Computed values

rutile SnO₂ [P4₂/mnm], Sb on the Sn site next to Ga on the Sn site (SbSn–GaSn), charge +1, spin 1/2, about Cs symmetry, nucleus: Sn with 6 O at 2.03 to 2.21 Å, 2.21 Å from the atom with the most spin by HSE06 -> net spin on the atom (in its Voronoi cell) -0.006 electrons, net s spin on the atom (in its PAW sphere) -0.003 electrons, net p spin on the atom (in its PAW sphere) -0.006 electrons, net d spin on the atom (in its PAW sphere) -0.003 electrons, net f spin on the atom (in its PAW sphere) 0.001 electrons
bare (0001)-oriented cobalt surface, surface Co atom (bonded to 9 Co, and to P of the adsorbate; 0.1 Å above the adsorbate-free surface's top heavy atom) beside intact adsorbed PH3, at a coverage of 1.19/nm² by r²SCAN ΔSCF on r²SCAN+rVV10 geometries (remark: its lab check passed, but had no case like this; at best metastable, as a reacted form is lower; about the mean of a spin-split line) -> core-level Co 2p3/2 binding-energy shift (relative to the substrate's own line) -0.06 eV, initial-state part of the Co 2p3/2 shift (relative to the substrate's own line) -0.14 eV, final-state (screening) part of the Co 2p3/2 shift (relative to the substrate's own line) 0.08 eV
a-InGaO (In:Ga = 2:1), O atom (bonded to 4 In; 3.43 Å from the defect) at an O vacancy (charge 0; the missing O was bonded to 4 In; nearest metals In at 1.8 Å, In at 1.9 Å, In at 2.4 Å, In at 2.5 Å and Ga at 3.5 Å) by LAK on r²SCAN geometries (remark: such values missed their lab check; a learned potential made the glass) -> quadrupole coupling C_Q of ¹⁷O 2.91 MHz
bare C54-TiSi2(001), recoil ejection of Si from the surface, kick 25° from the outward normal at a random open azimuth to the Si atom, which has 4 Si-Ti and 3 Si-Si bonds to the surface and is outermost, 1.57 nm² cell at 0 K, one trajectory after a recoil of 8.072 eV by r²SCAN molecular dynamics -> gain in potential energy (at 67.03 fs) 4.47 eV, gain in potential energy (at 84.95 fs) 5.12 eV, gain in potential energy (at 104.61 fs) 5.58 eV, gain in potential energy (at 130.42 fs) 5.79 eV
bare (111)-oriented iridium surface, ordered monolayer of the alcohol C8H18O (R-OH → RO* + ½ H2, R = octyl), packing density 3.93 molecules/nm², 1 per supercell by optB88-vdW on rev-vdW-DF2 geometries (remark: not checked against measurements; a thicker slab probably binds a little more strongly) -> reaction energy per molecule (from the uncoated surface and the gas, negative if favourable) -0.93 eV
Si₃H₈* → SiH₃SiHSiH₃* + H* on Ni/Si-terminated NiSi(111) with 2.6 preadsorbed PF₃ per nm², simulation cell of 1.16 nm² in the surface plane by optB88-vdW//rev-vdW-DF2 (remark: not checked against measurements; an adsorbed state may be short-lived) -> reaction energy (each species adsorbed separately) -1.22 eV
the aqueous oxidation of the Ge-H bond of GeH2(SiH3)-H (a cluster model of SiGe) by H2O2 with F⁻, 3 further explicit waters, etchant at 1 mol/L, its parts already together, one-step oxidation by r²SCAN-D4/SMD//B3LYP-D4 (remark: this method missed its lab check) -> Gibbs energy of the reactant complex relative to the separated reactants (25 °C) 25.9 kJ/mol, Gibbs energy of the transition state relative to the separated reactants (Ge-O forms, H-O forms, Ge-H breaks, O-O breaks and H transfer, 25 °C) 93.9 kJ/mol, Gibbs energy of the product complex relative to the separated reactants (25 °C) -340.3 kJ/mol
N_O defect near the interface between amorphous Al₂O₃ and the amorphous InGaZn₄O₇ beneath it, 0.8 Å from interface 1 in a-Al₂O₃, coordinated by 2 Al and 1 Zn by HSE06 (remark: one site in one model; the glass itself may hold the carrier; this method missed its lab check) -> transition level above valence band of amorphous InGaZn4O7 (+1/0) 0.44 eV, transition level below conduction band of amorphous InGaZn4O7 (+1/0) 2.04 eV, transition level above valence band of amorphous Al2O3 (+1/0) 0.33 eV, transition level below conduction band of amorphous Al2O3 (+1/0) 5.10 eV